Computed values

According to PBE+D3, a 2D slab of Sb2SeTe2 (bilayer, 0° twist, Se atop Sb) has a calculated minimum direct energy gap of 0.508 eV.
According to MACE-MPA-0 (machine-learned potential), Al2LaYO6 [R32] (1 + 1 superlattice) has a highest Γ-point phonon frequency of the simulation cell of 730.5 cm⁻¹.